Simulation summary

PBEsol run on B4P2AsSb [Cm, monoclinic] finished: ΔH_f = -0.04 eV atom⁻¹
PBE run on B4PN3 [P-43m, cubic] finished: ΔH_f = -0.53 eV atom⁻¹